Relaxed structures from a DFT study of interstitial H in amorphous In-Si oxide (In:Si = 5:1)

They can include metastable forms and reference structures, such as a clean host or a free molecule. Learned potentials proposed many of the starting structures, and made any amorphous part.

A periodic cell (HIn50O95Si10, charge +1), relaxed in HSE06:
156
Lattice="12.5959 0 0 0 12.5959 0 0 0 12.5959" pbc="T T T"
O 7.812 11.599 0.002
In 7.528 2.933 0.074
In 6.328 6.017 0.054
O 1.138 6.7 0.141
O 8.061 7.301 0.094
In 9.349 0.302 0.313
O 2.629 9.162 0.266
In 7.894 9.538 0.266
Si 12.59 1.48 0.507
O 4.529 7.052 0.574
O 9.962 9.19 0.642
O 9.311 3.991 0.758
O 2.729 4.085 0.751
O 11.062 1.257 0.893
O 0.008 10.05 0.858
In 10.089 7.052 1.047
In 4.551 9.341 1.044
O 6.219 4.148 1.265
O 4.754 11.527 1.251
O 11.849 4.806 1.485
In 1.125 8.313 1.565
O 8.09 1.628 1.694
O 2.198 11.974 1.675
In 4.406 3.288 1.795
In 1.254 5.086 1.807
O 0.835 1.813 1.873
Si 3.714 12.406 2.129
O 9.667 11.696 2.241
O 4.018 1.365 2.313
O 11.762 7.793 2.304
O 7.342 9.468 2.36
In 11.017 9.946 2.394
O 6.453 6.454 2.576
In 10.245 4.175 2.664
O 2.216 6.718 2.722
In 4.371 6.671 2.745
O 9.473 6.269 2.829
O 4.328 8.791 2.985
Si 7.816 2.04 3.218
Si 0.432 2.332 3.345
In 7.848 7.759 3.447
O 1.399 9.325 3.412
In 7.976 11.212 3.351
O 11.408 2.272 3.528
O 4.441 4.661 3.48
O 11.998 11.443 3.528
O 6.265 2.345 3.572
In 1.409 11.346 3.584
O 8.532 3.477 3.736
O 1.037 3.796 3.697
O 3.571 11.827 3.687
In 10.571 0.287 3.839
In 6.71 4.747 3.868
O 9.762 8.847 3.875
O 6.147 11.831 3.913
In 11.069 6.952 4.131
O 8.489 0.915 4.151
In 4.89 10.241 4.334
O 1.131 1.202 4.356
O 11.045 4.789 4.642
In 2.147 7.876 4.598
In 5.265 0.888 4.744
O 7.64 6.398 4.994
O 0.458 6.766 5.134
O 3.935 6.935 5.12
O 9.118 11.318 5.136
O 6.371 9.278 5.361
Si 2.107 0.956 5.641
O 3.544 1.669 5.621
In 0.428 4.655 5.71
In 4.12 4.916 5.683
O 2.024 11.899 5.736
O 10.595 1.003 5.83
In 10.05 3.265 5.804
O 5.977 4.122 5.776
O 3.294 9.585 5.772
In 9.952 9.602 5.87
O 10.632 7.526 6.141
O 12.017 9.993 6.19
In 8.526 0.293 6.443
O 6.428 0.995 6.484
O 2.384 4.287 6.527
O 4.533 11.665 6.577
In 8.751 6.752 6.65
Si 3.088 10.976 6.659
O 11.911 3.218 6.863
Si 6.881 9.531 6.871
O 1.445 1.456 7.021
In 4.154 7.92 7.027
O 8.266 8.699 6.96
O 8.685 2.378 7.096
O 9.454 4.881 7.083
In 12.549 7.597 7.088
In 11.955 1.093 7.333
In 6.634 2.947 7.366
O 2.114 7.713 7.437
O 7.279 11.014 7.395
O 0.173 5.643 7.789
O 4.297 6.017 7.843
Si 11.808 10.347 7.762
In 2.965 2.662 7.919
O 5.761 8.89 7.904
O 10.22 10.167 8.015
O 2.517 10.803 8.125
O 12.288 11.821 8.234
In 5.8 12.396 8.211
O 9.175 0.065 8.474
O 12.573 9.122 8.502
O 4.792 3.433 8.564
O 7.304 4.588 8.583
Si 8.892 4.88 8.621
In 2.22 5.809 8.623
In 12.079 3.859 8.895
O 9.051 6.469 8.929
H 1.82 12.251 8.929
O 4.083 0.839 9.038
O 6.862 1.632 9.123
O 1.657 3.673 9.168
O 11.512 1.736 9.288
In 9.026 1.855 9.439
In 1.891 9.258 9.376
In 8.841 10.912 9.437
O 9.82 3.901 9.517
In 5.451 5.412 9.522
O 1.671 0.364 9.606
O 6.157 11.277 9.944
O 1.438 7.288 10.066
O 3.759 8.628 10.141
In 5.825 9.091 10.141
In 12.199 12.566 10.287
Si 3.127 0.627 10.358
In 5.397 2.457 10.4
O 3.347 5.375 10.544
O 8.108 9.312 10.493
O 6.259 7.004 10.585
O 10.96 8.297 10.622
O 12.446 4.772 10.727
In 8.998 7.424 10.725
O 0.687 10.515 10.738
O 3.22 2.1 11.037
O 10.424 11.627 11.028
In 12.32 6.802 11.085
O 6.262 4.26 11.205
In 1.972 3.797 11.322
O 3.492 12.021 11.353
O 8.95 1.857 11.495
In 3.031 7.216 11.605
In 11.407 9.922 11.734
O 10.425 6.112 11.865
In 5.833 11.985 11.962
O 5.942 1.474 12.112
O 0.539 0.257 12.182
O 0.166 2.787 12.15
In 11.008 4.052 12.195
O 5.886 9.696 12.188
In 1.777 11.094 12.431

A periodic cell (HIn50O95Si10, charge +1), relaxed in r2SCAN:
156
Lattice="12.5959 0 0 0 12.5959 0 0 0 12.5959" pbc="T T T"
O 1.113 6.568 0.135
In 9.458 0.39 0.232
In 7.38 2.918 0.219
O 8.013 7.348 0.15
O 2.631 9.115 0.242
In 7.933 9.6 0.211
In 6.39 5.976 0.291
Si 0.126 1.67 0.38
O 11.101 1.871 0.387
O 4.55 7.046 0.572
O 9.973 9.186 0.629
O 0.031 10.003 0.829
O 2.902 4.157 0.928
O 8.956 4.205 0.903
In 10.032 6.984 0.993
In 4.588 9.29 1.026
O 4.717 11.498 1.217
O 11.739 4.685 1.345
O 6.169 4.127 1.479
In 1.117 8.248 1.545
O 8.184 1.64 1.746
O 2.163 11.972 1.689
In 1.155 5.004 1.755
O 0.77 1.822 1.869
In 4.402 3.233 2.079
O 9.751 11.813 2.128
O 11.749 7.697 2.227
Si 3.691 12.336 2.152
O 7.335 9.534 2.302
In 11.041 9.914 2.348
O 4.014 1.281 2.439
O 6.422 6.503 2.558
In 10.207 4.193 2.658
O 2.156 6.654 2.72
O 9.434 6.284 2.843
In 4.304 6.626 2.77
O 4.281 8.752 2.969
In 7.995 11.301 3.239
Si 7.82 2.039 3.267
Si 0.371 2.294 3.354
In 7.831 7.832 3.437
O 1.302 9.264 3.404
O 11.34 2.216 3.497
O 6.252 2.326 3.576
O 4.442 4.676 3.641
In 1.397 11.287 3.622
O 11.982 11.375 3.554
O 0.992 3.755 3.707
O 3.54 11.705 3.685
O 8.544 3.456 3.831
O 9.794 8.852 3.834
O 6.135 11.82 3.837
In 10.568 0.219 3.909
In 6.716 4.782 3.89
In 11.075 6.935 4.106
O 8.449 0.88 4.187
In 4.92 10.189 4.311
O 1.07 1.149 4.352
O 11.047 4.774 4.621
In 2.124 7.85 4.602
In 5.213 0.826 4.733
O 7.593 6.449 4.973
O 9.169 11.304 5.05
O 0.447 6.726 5.17
O 3.917 6.933 5.163
O 6.478 9.257 5.26
Si 2.075 0.957 5.643
O 3.505 1.667 5.551
In 0.428 4.623 5.721
O 3.266 9.551 5.693
In 10.017 3.231 5.767
O 6.034 4.165 5.827
In 4.149 4.934 5.84
In 9.999 9.599 5.837
O 1.997 11.894 5.784
O 10.573 0.973 5.856
O 10.621 7.512 6.12
O 12.09 9.918 6.203
In 8.486 0.242 6.435
O 4.548 11.625 6.437
O 6.388 0.996 6.467
In 8.728 6.768 6.623
Si 3.1 10.93 6.621
O 2.367 4.304 6.665
O 11.885 3.192 6.845
Si 6.915 9.552 6.794
O 1.408 1.518 6.996
O 9.352 4.841 7.004
O 8.3 8.736 6.962
O 8.676 2.335 7.116
In 12.509 7.562 7.126
In 4.104 7.968 7.071
In 11.952 1.051 7.345
O 7.275 11.063 7.274
In 6.616 2.921 7.371
O 2.073 7.669 7.483
O 5.769 8.954 7.824
Si 11.855 10.325 7.767
O 0.099 5.61 7.875
O 4.341 6.048 7.873
O 10.254 10.182 7.985
In 2.894 2.586 8.091
O 2.715 10.594 8.105
In 5.735 12.355 8.15
O 12.367 11.792 8.216
O 9.219 0.04 8.452
O 4.793 3.43 8.605
Si 8.887 4.877 8.572
In 2.234 5.783 8.622
O 12.551 9.092 8.566
O 7.312 4.521 8.669
O 9.077 6.471 8.835
O 3.998 0.772 8.907
In 12.1 3.789 8.884
O 6.901 1.559 9.11
O 11.443 1.723 9.289
In 9.072 1.86 9.366
O 1.695 3.791 9.359
In 1.885 9.206 9.393
O 9.833 3.92 9.471
In 8.939 10.933 9.48
In 5.53 5.451 9.562
O 1.593 0.843 9.78
O 6.126 11.265 9.892
O 1.375 7.163 10.124
O 3.778 8.522 10.092
In 5.837 9.107 10.078
Si 3.082 0.623 10.29
In 12.37 12.57 10.258
In 5.558 2.45 10.4
O 6.509 7.082 10.426
O 8.163 9.364 10.518
O 3.548 5.429 10.59
In 8.823 7.363 10.679
O 10.932 8.18 10.691
O 0.713 10.524 10.725
O 12.09 4.439 10.888
O 10.487 11.683 11.049
O 3.571 2.029 11.055
In 12.226 6.6 11.141
O 6.267 4.306 11.345
O 3.442 11.983 11.276
H 0.117 3.738 11.419
In 2.57 3.771 11.444
O 8.966 2.113 11.479
In 3.013 7.218 11.633
In 11.421 9.877 11.688
O 10.219 5.987 11.772
In 5.811 11.959 11.925
O 6.035 1.429 12.144
O 0.793 2.869 12.105
In 10.369 3.815 12.053
O 5.896 9.718 12.144
O 0.399 0.227 12.305
In 1.775 11.102 12.442
O 7.865 11.686 12.526

A periodic cell (HIn50O95Si10, charge +1), relaxed in HSE06:
156
Lattice="12.5959 0 0 0 12.5959 0 0 0 12.5959" pbc="T T T"
O 1.097 6.573 0.144
O 8 7.333 0.13
In 7.372 2.916 0.221
O 2.621 9.101 0.247
In 7.942 9.606 0.209
In 9.431 0.42 0.283
In 6.392 5.954 0.334
Si 0.129 1.664 0.376
O 11.103 1.847 0.389
O 4.556 7.034 0.567
O 9.975 9.187 0.636
O 0.027 9.992 0.831
O 2.882 4.157 0.943
O 8.951 4.181 0.928
In 10.024 7.015 0.992
In 4.575 9.287 0.992
O 4.72 11.484 1.195
O 11.737 4.649 1.374
O 6.144 4.104 1.464
In 1.111 8.249 1.552
O 2.17 11.936 1.679
O 8.152 1.634 1.755
In 1.145 5.005 1.758
O 0.759 1.812 1.869
In 4.385 3.242 2.102
Si 3.696 12.338 2.119
O 11.749 7.704 2.243
O 9.738 11.819 2.153
O 3.994 1.288 2.308
O 7.399 9.529 2.308
In 11.034 9.921 2.349
O 6.429 6.483 2.575
In 10.186 4.21 2.681
O 2.159 6.652 2.717
O 9.445 6.304 2.833
In 4.307 6.629 2.761
O 4.332 8.743 2.934
Si 7.798 2.034 3.28
In 8.006 11.287 3.278
Si 0.357 2.291 3.351
In 7.836 7.828 3.439
O 1.348 9.263 3.399
O 11.332 2.201 3.502
O 11.991 11.381 3.532
O 6.23 2.288 3.598
O 4.455 4.693 3.646
In 1.405 11.284 3.601
O 0.969 3.753 3.707
O 3.556 11.726 3.66
O 8.506 3.464 3.823
O 9.807 8.856 3.85
O 6.142 11.801 3.839
In 10.573 0.214 3.934
In 6.714 4.795 3.932
In 11.068 6.943 4.113
O 8.457 0.89 4.198
O 1.062 1.154 4.349
In 4.912 10.181 4.282
O 11.028 4.772 4.628
In 2.111 7.831 4.596
In 5.241 0.784 4.778
O 7.62 6.461 4.977
O 9.179 11.315 5.071
O 0.44 6.719 5.175
O 3.893 6.93 5.17
O 6.463 9.26 5.248
O 3.516 1.66 5.477
Si 2.095 0.957 5.613
In 0.433 4.618 5.718
O 3.286 9.557 5.676
In 10.024 3.232 5.793
O 6.017 4.177 5.845
In 4.138 4.938 5.85
In 10 9.603 5.843
O 2.005 11.893 5.756
O 10.585 0.971 5.879
O 10.626 7.517 6.128
O 12.082 9.933 6.187
O 4.534 11.655 6.449
In 8.492 0.244 6.462
O 6.398 1.001 6.497
In 8.735 6.787 6.637
Si 3.102 10.931 6.604
O 2.366 4.297 6.657
O 11.898 3.197 6.841
Si 6.896 9.561 6.78
O 8.289 8.751 6.945
O 1.445 1.516 6.976
O 9.321 4.852 6.991
O 8.676 2.336 7.114
In 12.509 7.544 7.134
In 4.092 7.966 7.062
O 7.239 11.072 7.244
In 11.994 1.057 7.332
In 6.617 2.929 7.379
O 2.07 7.661 7.488
Si 11.871 10.328 7.747
O 5.75 8.955 7.803
O 0.101 5.602 7.876
O 4.319 6.056 7.886
O 10.272 10.189 7.979
In 2.883 2.591 8.118
O 2.697 10.567 8.073
O 12.373 11.794 8.204
In 5.739 12.357 8.167
O 9.154 0.033 8.493
O 12.56 9.091 8.541
O 4.783 3.435 8.604
Si 8.877 4.872 8.562
In 2.227 5.783 8.632
O 7.302 4.532 8.669
O 9.087 6.46 8.845
O 4.002 0.782 8.916
In 12.091 3.783 8.883
O 6.899 1.592 9.116
O 11.458 1.711 9.263
In 9.062 1.861 9.383
O 1.685 3.801 9.363
O 9.829 3.902 9.432
In 1.886 9.198 9.386
In 9.045 10.919 9.526
In 5.524 5.472 9.566
O 1.603 0.859 9.771
O 6.047 11.255 9.902
O 1.365 7.153 10.13
O 3.76 8.534 10.123
In 5.821 9.118 10.071
In 12.393 12.566 10.246
Si 3.087 0.637 10.294
O 6.52 7.122 10.342
In 5.557 2.477 10.396
O 8.195 9.379 10.531
O 3.535 5.424 10.607
In 8.81 7.366 10.674
O 10.94 8.167 10.716
O 0.727 10.51 10.723
O 12.065 4.429 10.886
O 3.576 2.049 11.046
O 10.54 11.648 11.024
In 12.223 6.589 11.153
O 6.266 4.333 11.344
O 3.421 12.005 11.288
H 0.099 3.748 11.399
O 8.98 2.128 11.496
In 2.564 3.767 11.463
In 3.002 7.211 11.636
In 11.446 9.862 11.692
O 10.23 5.988 11.806
In 5.833 11.961 11.921
O 6.066 1.424 12.099
O 0.783 2.874 12.11
In 10.388 3.816 12.115
O 5.917 9.712 12.147
O 0.412 0.232 12.289
In 1.778 11.097 12.43
O 7.896 11.688 12.492

A periodic cell (HIn50O95Si10, charge +1), relaxed in r2SCAN:
156
Lattice="12.5959 0 0 0 12.5959 0 0 0 12.5959" pbc="T T T"
O 8.008 7.383 0.149
In 9.464 0.378 0.23
In 7.449 2.933 0.171
In 6.362 6.029 0.169
O 1.168 6.543 0.172
O 2.628 9.12 0.228
In 7.914 9.619 0.215
Si 0.095 1.599 0.443
O 11.069 1.805 0.437
O 4.554 7.073 0.588
O 9.964 9.218 0.624
H 12.281 3.958 0.766
O 9.175 4.066 0.806
O 0.032 10.005 0.835
O 3.023 4.129 0.862
In 9.983 7.045 1.027
In 4.571 9.328 1.021
O 4.745 11.532 1.233
O 6.303 4.2 1.445
O 12.022 4.596 1.476
In 1.121 8.25 1.544
O 8.153 1.623 1.725
O 2.188 11.936 1.684
In 1.46 5.015 1.87
O 0.71 1.625 1.958
In 4.544 3.228 2
O 9.765 11.82 2.127
O 11.751 7.697 2.222
Si 3.697 12.362 2.151
O 7.335 9.582 2.305
In 11.042 9.917 2.348
O 3.986 1.316 2.428
In 10.24 4.118 2.617
O 6.477 6.57 2.583
O 9.505 6.166 2.816
O 2.244 6.72 2.756
In 4.388 6.693 2.802
O 4.316 8.812 2.974
Si 7.804 2.045 3.24
In 7.981 11.368 3.196
Si 0.379 2.261 3.389
O 1.326 9.272 3.402
O 11.337 2.243 3.528
O 6.231 2.33 3.527
In 7.769 7.934 3.536
O 4.481 4.697 3.572
In 1.398 11.298 3.613
O 11.978 11.362 3.572
O 1.06 3.706 3.707
O 3.541 11.762 3.702
O 8.538 3.454 3.796
O 9.784 8.81 3.819
In 10.573 0.221 3.909
In 6.774 4.829 3.859
O 6.141 11.852 3.874
In 11.072 6.9 4.097
O 8.436 0.891 4.169
In 4.92 10.237 4.335
O 1.032 1.126 4.423
O 11.08 4.74 4.607
In 2.141 7.878 4.637
In 5.181 0.865 4.719
O 7.678 6.447 4.986
O 9.166 11.301 5.017
O 0.462 6.721 5.128
O 3.959 6.949 5.151
O 6.477 9.226 5.242
O 3.481 1.651 5.614
Si 2.052 0.927 5.694
In 0.447 4.62 5.726
O 3.281 9.547 5.701
In 10.026 3.239 5.777
O 6.047 4.159 5.771
In 4.166 4.935 5.779
In 10.017 9.606 5.811
O 1.992 11.866 5.808
O 10.552 0.977 5.854
O 10.647 7.515 6.11
O 12.095 9.932 6.191
In 8.455 0.238 6.397
O 4.549 11.611 6.448
O 6.364 1.01 6.454
O 2.4 4.285 6.61
Si 3.102 10.916 6.641
In 8.777 6.767 6.657
Si 6.925 9.54 6.78
O 11.89 3.183 6.858
O 8.32 8.741 6.927
O 1.39 1.485 7.046
O 8.655 2.342 7.102
O 9.42 4.845 7.064
In 12.535 7.562 7.099
In 4.126 7.96 7.079
O 7.251 11.061 7.232
In 11.922 1.05 7.356
In 6.595 2.936 7.354
O 2.09 7.665 7.442
O 0.153 5.602 7.801
O 5.805 8.921 7.825
Si 11.858 10.318 7.76
O 4.335 6.038 7.862
In 2.932 2.586 8.028
O 10.259 10.156 7.979
O 2.732 10.578 8.126
O 12.35 11.79 8.217
In 5.727 12.365 8.152
O 9.185 0.009 8.409
O 12.57 9.087 8.543
O 4.797 3.435 8.585
O 7.26 4.592 8.58
Si 8.845 4.885 8.596
In 2.244 5.785 8.617
O 3.976 0.781 8.914
In 12.156 3.79 8.885
O 9.053 6.477 8.876
O 6.856 1.573 9.11
O 11.393 1.728 9.293
In 9.021 1.82 9.324
O 1.71 3.761 9.285
In 1.888 9.198 9.409
O 9.699 3.897 9.546
In 8.944 10.911 9.467
In 5.49 5.44 9.558
O 1.556 0.838 9.81
O 6.133 11.269 9.886
O 1.386 7.176 10.121
O 3.791 8.5 10.082
In 5.84 9.099 10.092
Si 3.054 0.649 10.298
In 12.339 12.569 10.257
In 5.497 2.466 10.416
O 6.44 7.039 10.531
O 8.142 9.343 10.499
O 3.492 5.38 10.591
In 8.893 7.38 10.716
O 10.959 8.18 10.681
O 0.713 10.516 10.719
O 12.089 4.536 10.774
O 3.502 2.075 11.044
O 10.473 11.654 11.025
In 12.242 6.575 11.147
O 6.316 4.291 11.306
O 3.449 12.014 11.284
O 8.962 2.034 11.43
In 2.322 3.748 11.405
In 3.021 7.189 11.633
In 10.377 3.766 11.746
In 11.437 9.872 11.688
O 10.238 6.011 11.855
In 5.805 11.99 11.917
O 5.885 9.742 12.141
O 6.006 1.469 12.168
O 0.394 0.201 12.294
O 0.691 2.926 12.361
In 1.781 11.103 12.426
O 7.853 11.699 12.533

A periodic cell (HIn50O95Si10, charge +1), relaxed in HSE06:
156
Lattice="12.5959 0 0 0 12.5959 0 0 0 12.5959" pbc="T T T"
In 7.436 2.939 0.147
O 8.002 7.358 0.109
O 1.174 6.558 0.195
In 7.904 9.6 0.244
In 9.436 0.391 0.266
O 2.617 9.127 0.256
Si 0.096 1.623 0.405
O 11.071 1.788 0.427
O 4.564 7.072 0.601
O 9.957 9.2 0.627
O 9.192 4.033 0.795
H 12.301 3.962 0.761
O 0.021 10.01 0.847
O 2.999 4.091 0.879
In 4.55 9.339 1.023
In 9.942 7.058 1.1
O 4.734 11.533 1.203
O 6.25 4.256 1.305
O 12.063 4.566 1.499
In 1.104 8.259 1.553
O 8.127 1.639 1.715
O 2.189 11.964 1.66
O 0.748 1.692 1.902
In 1.481 5.018 1.89
In 4.569 3.255 2.004
O 9.749 11.83 2.146
Si 3.702 12.377 2.126
O 11.741 7.742 2.28
O 7.384 9.592 2.338
O 4.024 1.324 2.383
In 11.019 9.913 2.36
In 10.267 4.086 2.613
O 6.508 6.576 2.738
O 2.271 6.724 2.743
O 9.583 6.099 2.84
In 4.427 6.687 2.778
O 4.381 8.806 2.973
Si 7.804 2.069 3.231
In 7.98 11.39 3.214
Si 0.398 2.266 3.354
O 1.381 9.285 3.384
O 11.361 2.223 3.487
O 6.232 2.352 3.51
O 11.976 11.375 3.532
O 4.489 4.707 3.558
In 1.393 11.306 3.568
O 1.065 3.706 3.711
In 7.698 8.007 3.679
O 3.538 11.762 3.665
O 8.53 3.477 3.772
In 10.578 0.227 3.924
O 9.76 8.797 3.855
O 6.133 11.847 3.873
In 6.837 4.884 3.961
In 11.062 6.892 4.134
O 8.435 0.912 4.156
In 4.898 10.254 4.343
O 1.057 1.118 4.372
In 2.153 7.867 4.599
In 5.21 0.879 4.694
O 11.094 4.713 4.657
O 9.158 11.326 5.031
O 7.804 6.454 5.068
O 0.481 6.722 5.133
O 3.938 6.931 5.161
O 6.453 9.215 5.25
Si 2.072 0.91 5.646
O 3.498 1.623 5.562
In 0.466 4.607 5.722
In 4.134 4.911 5.739
O 3.276 9.527 5.698
O 6.017 4.153 5.768
In 10.01 9.625 5.816
O 1.998 11.852 5.766
O 10.556 1.003 5.859
In 10.048 3.273 5.852
O 10.693 7.539 6.146
O 12.046 10.04 6.16
In 8.451 0.254 6.407
O 6.365 1.002 6.444
O 4.537 11.584 6.446
O 2.405 4.225 6.567
Si 3.086 10.903 6.625
In 8.854 6.784 6.757
Si 6.91 9.527 6.792
O 11.926 3.175 6.874
O 8.319 8.749 6.911
O 1.408 1.464 6.998
O 8.646 2.36 7.098
In 12.579 7.534 7.11
In 4.12 7.932 7.062
O 9.505 4.865 7.189
O 7.211 11.051 7.215
In 11.945 1.049 7.342
In 6.58 2.926 7.343
O 2.106 7.673 7.496
Si 11.849 10.337 7.74
O 0.206 5.585 7.79
O 5.797 8.879 7.823
O 4.285 6.016 7.859
In 2.919 2.575 8.013
O 10.261 10.14 7.999
O 2.687 10.582 8.102
In 5.716 12.343 8.146
O 12.318 11.804 8.229
O 9.122 12.588 8.427
O 7.204 4.655 8.467
O 12.591 9.1 8.478
O 4.78 3.405 8.563
Si 8.784 4.888 8.658
In 2.246 5.796 8.659
O 3.968 0.77 8.898
In 12.222 3.763 8.876
O 8.979 6.476 8.972
O 6.841 1.565 9.08
O 11.381 1.737 9.267
In 8.991 1.797 9.347
O 1.735 3.761 9.291
In 1.879 9.204 9.404
In 5.451 5.407 9.512
In 9.003 10.892 9.501
O 9.507 3.872 9.663
O 1.551 0.848 9.775
O 6.069 11.242 9.89
O 1.38 7.176 10.142
O 3.753 8.545 10.132
In 5.81 9.088 10.114
In 12.342 12.577 10.25
Si 3.042 0.638 10.275
In 5.49 2.434 10.388
O 8.149 9.326 10.497
O 3.471 5.377 10.624
O 6.259 7.014 10.565
O 11.973 4.569 10.695
O 11.042 8.196 10.675
O 0.715 10.513 10.723
In 9.043 7.438 10.771
O 3.505 2.056 11.025
O 10.498 11.628 11.008
O 6.33 4.249 11.197
In 12.272 6.561 11.195
O 3.414 12.009 11.265
In 2.359 3.722 11.426
O 8.95 1.981 11.452
In 3.022 7.202 11.643
In 10.355 3.76 11.736
In 11.46 9.881 11.706
O 10.31 6.063 11.948
In 5.83 11.975 11.91
O 6.029 1.445 12.123
O 5.893 9.727 12.164
O 0.41 0.222 12.267
O 0.646 2.945 12.271
In 1.785 11.11 12.416
O 7.872 11.67 12.523
In 6.318 6.032 12.589

A periodic cell (HIn50O95Si10, charge -1), relaxed in r2SCAN:
156
Lattice="12.5959 0 0 0 12.5959 0 0 0 12.5959" pbc="T T T"
In 7.564 2.959 0.108
O 1.15 6.652 0.117
In 9.487 0.341 0.2
In 6.387 6.015 0.156
O 8.101 7.304 0.185
O 2.639 9.126 0.3
In 7.963 9.525 0.257
Si 0.107 1.571 0.526
O 7.771 11.657 0.5
O 11.088 1.733 0.633
O 4.55 7.046 0.599
O 10.016 9.168 0.671
O 9.241 4.106 0.8
O 2.863 4.184 0.824
O 0.067 9.988 0.913
In 10.152 6.936 1.024
In 4.581 9.297 1.037
O 4.776 11.504 1.332
O 6.284 4.146 1.382
O 11.819 4.756 1.447
In 1.171 8.251 1.631
O 8.114 1.64 1.721
In 1.235 5.027 1.792
O 2.211 11.823 1.841
In 4.469 3.266 1.88
O 0.846 1.737 1.969
O 9.883 11.818 2.118
O 3.878 1.366 2.152
Si 3.708 12.393 2.179
O 11.798 7.691 2.276
O 7.351 9.5 2.37
In 11.074 9.909 2.41
O 6.451 6.518 2.552
In 10.229 4.106 2.672
O 9.469 6.238 2.842
O 2.193 6.658 2.772
In 4.342 6.654 2.785
In 7.92 11.5 2.842
O 4.308 8.789 2.977
Si 7.735 2.047 3.232
Si 0.402 2.284 3.412
In 7.933 7.787 3.384
O 11.368 2.237 3.484
O 4.476 4.644 3.535
O 1.371 9.226 3.53
O 6.151 2.211 3.556
O 12.029 11.362 3.62
In 1.442 11.248 3.749
O 8.437 3.486 3.752
O 1.016 3.749 3.754
O 3.687 11.932 3.787
In 10.576 0.209 3.901
In 6.728 4.832 3.869
O 9.858 8.807 3.863
O 6.292 11.779 4.019
O 8.45 0.916 4.127
In 11.077 6.91 4.137
In 5.001 10.208 4.266
O 1.065 1.153 4.443
O 11.013 4.738 4.634
In 2.136 7.788 4.764
In 5.184 0.762 4.854
O 7.641 6.49 4.986
O 9.175 11.342 5.006
O 0.397 6.66 5.124
O 4.032 6.895 5.065
O 6.13 9.158 5.606
O 3.457 1.657 5.742
In 4.143 4.89 5.745
O 3.348 9.612 5.678
Si 2.008 0.944 5.764
O 10.594 1.078 5.774
In 10.021 3.26 5.806
O 6.032 4.157 5.777
In 0.41 4.592 5.763
In 10.004 9.671 5.833
O 2.015 11.87 5.832
O 10.65 7.565 6.16
In 8.483 0.285 6.344
O 12.043 10.033 6.251
O 6.394 0.993 6.528
O 2.393 4.295 6.615
O 4.56 11.708 6.561
In 8.758 6.816 6.659
Si 3.155 10.931 6.66
O 11.856 3.191 6.922
In 4.304 7.987 6.925
O 8.315 8.795 6.899
O 8.627 2.385 7.049
O 9.392 4.903 7.039
Si 6.894 9.561 6.977
O 1.3 1.45 7.106
O 2.158 7.589 7.097
In 12.557 7.564 7.107
In 6.614 2.955 7.376
In 11.731 0.996 7.461
O 7.296 11.067 7.45
O 0.158 5.621 7.823
O 4.376 6.096 7.844
Si 11.867 10.325 7.845
In 2.923 2.527 8.046
O 5.871 8.858 8.066
O 10.285 10.103 8.14
O 2.764 10.555 8.13
O 9.572 0.151 8.2
O 12.376 11.783 8.329
In 5.753 12.388 8.284
In 2.285 5.781 8.527
O 0.098 9.095 8.517
O 4.799 3.438 8.575
O 7.29 4.604 8.608
Si 8.884 4.892 8.599
In 12.117 3.802 8.935
O 9.06 6.493 8.897
O 4.034 0.843 9.084
O 6.915 1.595 9.12
O 1.721 3.752 9.229
In 9.084 1.79 9.407
O 11.483 1.752 9.423
O 9.8 3.889 9.464
In 1.952 9.293 9.512
In 9.008 11.071 9.489
In 5.494 5.44 9.565
O 1.615 0.866 9.89
O 1.471 7.221 9.989
O 5.83 11.246 10.016
In 5.853 9.093 10.207
O 3.787 8.582 10.253
In 12.413 0.013 10.355
In 5.495 2.462 10.423
H 8.12 12.257 10.449
Si 3.085 0.717 10.46
O 3.475 5.38 10.559
O 6.391 7.008 10.638
O 11.01 8.28 10.636
O 8.178 9.361 10.582
In 8.974 7.416 10.734
O 12.34 4.665 10.779
O 0.753 10.526 10.796
In 12.317 6.707 11.038
O 3.504 2.163 11.173
O 10.589 11.707 11.186
O 6.327 4.268 11.279
In 2.186 3.789 11.358
O 9.063 1.99 11.486
O 3.424 12.094 11.472
In 3.031 7.161 11.642
O 10.372 6.048 11.794
In 11.466 9.895 11.775
In 5.849 11.981 12.021
O 6.104 1.445 12.124
O 0.546 2.819 12.216
In 10.932 3.853 12.178
O 5.95 9.723 12.236
O 0.439 0.161 12.42
In 1.798 11.09 12.535
